Task: estimate the PBE0 result for a F–H defect pair (F_O–Hᵢ) in sapphire (Al₂O₃).
Answer: pair binding energy for F_O• + Hᵢ• → (F_O-Hᵢ)•• (> 0 is attractive) -0.13 eV, pair binding energy for F_O• + Hᵢ′ → (F_O-Hᵢ)× (> 0 is attractive) 0.99 eV and pair binding energy for F_O′ + Hᵢ′ → (F_O-Hᵢ)′′ (> 0 is attractive) 0.58 eV

Task: estimate the HSE06 hybrid DFT result for Cl on O's site next to Ga on Zr's site in monoclinic ZrO2 (P21/c) (remark: the host may rearrange around Cl_O–Ga_Zr(+4); the host may rearrange around Cl_O(+3); the host may rearrange around Ga_Zr(+1)).
Answer: pair binding energy for Cl_O••• + Ga_Zr• → (Cl_O-Ga_Zr)•••• (> 0 is attractive) 2.20 eV